Simulation summary

- bilayer of α-In2Se3-type In2S3 (fourfold side down) on α-In2Se3-type In2S3 (fourfold side up) midway between AcBbA BcCaB and AcBbA CaAbC stacking, vertical pressure Pz = 2 GPa, site labels in bottom-up order, uppercase anions: optB86b-vdW (remark: not checked against measurements; a layer's own planes slip at some shifts, so it may keep its form only by symmetry) energy (enthalpy) relative to AcBbA BcCaB stacking 42.11 meV per unit cell, interlayer separation measured between the facing planes of atoms 2.808 angstrom
- hydroxyl-terminated bixbyite In2O3(111) with 3.4 bridging OH groups per square nanometer, surface O atom (bonded to H and In, and to Si of the adsorbate; 0.8 Å above the adsorbate-free surface's top heavy atom) beside the adsorbed product of the step O-H* + Si2Cl6 → O-Si(SiCl3)Cl2* + HCl (SiCl3 = trichlorosilyl), surface coverage 0.56 nm⁻²: PBEsol ΔSCF on r2SCAN+rVV10 geometries (remark: its lab check passed, but had no case like this; the product may have lower forms) O 1s BE (vs. E_vac of the adsorbate-free surface, one-point calibration to experiment) 536.43 eV, XPS chemical shift of O 1s from the substrate component 2.37 eV
- Sr-substituted Pbca Hf0.5Zr0.5O2 (antipolar orthorhombic), Sr/(all cations) = 6.25%, compensating O vacancy site fraction = 3.12%, on a (001) polar-phase template at -2% epitaxial strain, in its own energetically favored orientation, one Hf15Zr15Sr2O62 quasirandom configuration: r2SCAN+rVV10 (remark: not checked against measurements) smallest pseudocubic lattice constant 4.945 angstrom, length of the middle pseudocubic axis 5.169 angstrom, longest pseudocubic lattice parameter 5.279 angstrom
- PtAl [P2_13], isolated 0.73 nm thick (100) slab, 6 atomic layers, Al/Pt termination on both surfaces, each cut 0.92 Å above the next Al/Pt layer, ordered Cl adlayer on the top surface at 4.2 atoms/nm², T = 300 K, transport along the higher-conductance in-plane <100> direction: PBEsol + non-self-consistent spin-orbit coupling on rescaled r2SCAN geometries (remark: not checked against measurements) Sharvin conductance per unit width with EF shifted by -0.2 eV 3.54 G₀/nm, Sharvin conductance per unit width with EF shifted by -0.1 eV 3.29 G₀/nm, Sharvin conductance per unit width with EF shifted by +0.1 eV 3.79 G₀/nm, Sharvin conductance per unit width with EF shifted by +0.2 eV 4.22 G₀/nm
- [Y(H3SiO4)2(H2O)6]⁺(aq), dodecahedral, singlet, ligand bound by 2 O, protonated at O ×6; ligand, in any protonation state: silicate: ωB97M-V/SMD//B3LYP-D4 with no outer waters E_HOMO -10.476 eV, ε_LUMO (orbital may be diffuse) 0.352 eV, ΔE_solv (continuum model) -478.4 kJ mol⁻¹, dipole moment in the center-of-mass frame 22.53 D
- fluorine incorporated in place of oxygen in an amorphous oxide of In, Ga and Zn in the atomic ratio 2:1:3, threefold O site in the pristine host, with Zn at 1.89 Å and In at 2.05 and 2.12 Å: HSE06 (remark: a learned potential made the glass; not checked against measurements; one site in one model) Fermi level, counted upwards from the conduction band minimum, at which the ion takes two electrons and parts into a neutral O vacancy and a distant ion (charge +1) 0.97 eV
- amorphous In-Zn-O with In:Zn = 1:1, In atom (bonded to 6 O; 3.61 Å from the defect) at interstitial H (charge -1; as a hydroxyl; nearest metals Zn at 2.5 Å, Zn at 2.7 Å, In at 2.8 Å, In at 2.8 Å and In at 3.0 Å): LAK on r2SCAN geometries (remark: such values missed their lab check, which had only other elements; a learned potential made the glass; it may ionize in a larger cell; metals trap two of the electrons, and in HSE06 such forms are almost never as stable as charge +1) quadrupole coupling constant C_Q of ¹¹⁵In 210 MHz
- (2×1)-reconstructed Si(100) surface with one H per dimer atom, of which 0.8 per nm² are then replaced with Br, recoil ejection of SiBr from the surface, center-of-mass impulse on SiBr along the outward normal, with its Si atom 2.08 Å below the highest atom and 3 Si-Si bonds to the substrate, cell area 1.18 nm², T = 0 K: PBEsol on r2SCAN geometries (remark: the same calculation in r2SCAN missed its lab check on differences between elements' cohesive energies) frozen-geometry removal energy E_rem of neutral SiBr 6.42 eV
- Q³ α-cristobalite SiO2(101) surface (4.9 SiOH nm⁻²), band of the O-H stretch of weakly hydrogen-bonded OH bonded to Si (the higher in wavenumber of 2 such; one mode per cell) at the reacting site after the step Hf-O-H* + AlMe3 → Hf-O-AlMe2* + CH4 (earlier: HfCl4 binds at O-H and loses Cl as HCl, then H2O replaces the grafted group's Cl with OH, releasing HCl (three times)), 1.6 nm² supercell: rev-vdW-DF2 (remark: the product may have lower forms) d_avg of the bonds involved in the stretching mode 0.976 angstrom
- Si3H8* → SiH3SiHSiH3* + H* step on a CoSi(100) slab with Co/Si termination and 3.2 Me-amd per nm² already adsorbed, 1.56 nm² cell, Me-amd: N,N'-dimethylacetamidinate: harmonic transition-state theory on RPBE//rev-vdW-DF2 (remark: it may split as it lands; the layer has a lower arrangement that the search missed; the barrier may be far too high, as the path may not begin at the reactant's lowest pose; the reactant is unbound in this method, so this means little) log10(k1/s⁻¹), forward step, T = 200 °C -15.2, log10(k1/s⁻¹), forward step, T = 300 °C -10.6, log10(k1/s⁻¹), forward step, T = 400 °C -7.4
- amorphous In-Ga oxide (In:Ga = 1:1), O atom (bonded to 2 In and 1 Ga; 2.63 Å from the defect) at interstitial H (charge -1; as a hydroxyl; nearest metals Ga at 2.4 Å, In at 2.5 Å, In at 2.6 Å, Ga at 2.6 Å and Ga at 2.8 Å): HSE06 on r2SCAN geometries (remark: such values missed their lab check; a learned potential made the glass; it may ionize in a larger cell; metals trap two of the electrons, and in HSE06 such forms are almost never as stable as charge +1; includes a lasting rearrangement of the glass) C_Q (e²qQ/h) of ¹⁷O 3.14 MHz
- Si-substituted GaAlAs2 (P-4m2, 6.25% of Ga atoms replaced, dopant density 6.8×10²⁰ cm⁻³), atomically ordered alloy, neutral dopants on a regular lattice, r2SCAN cell of the dopant-free crystal, SOC off: LAK on r2SCAN geometries (remark: the same calculation in HSE06 missed its lab check; the sampled k-points may miss some valleys) blue shift of the absorption edge of the undoped host at the same electron concentration in jellium 0.248 eV, electron optical mass in the jellium-doped pure host at equal carrier density 0.354 mₑ, bare plasma frequency ωp of the dopant-free host with equally many electrons in jellium 1.63 eV